{"formula": "Sr4Pd2Al3", "sg": "C2/m", "xc": "r2SCAN", "B0 [GPa]": 34}
{"formula": "tetragonal B2Mn5Ti2V", "sg": "P4/mbm", "xc": "r2SCAN", "mean Bader basin volume V_Bader of Ti [Å³]": 9.8, "mean Bader basin volume V_Bader of V [Å³]": 11.3, "mean Bader basin volume V_Bader of Mn [Å³]": 12.7, "mean Bader basin volume V_Bader of B [Å³]": 9.9}